DFT-r2SCAN gives an O atom (bonded to 1 In and 2 Ga; 2.61 Å from the defect) at an O vacancy holding two H (charge +2; as one H on metal and a hydroxyl; the missing O was bonded to 2 In, 1 Ga and 1 Zn; nearest metals In at 2.0 Å, Zn at 2.1 Å, Ga at 2.3 Å, In at 2.8 Å and Zn at 3.2 Å) in am-InGaZnO₄ (remark: not checked against measurements; a learned potential made the glass; without the cell's charged background, about 0.2 eV higher per unit of positive charge; with the core hole its sign may differ) an initial-state O 1s binding-energy shift (relative to its element's mean in the defect-free film) of -0.14 eV and an initial-state O 1s binding-energy shift (relative to the same atom without the defect) of 0.41 eV.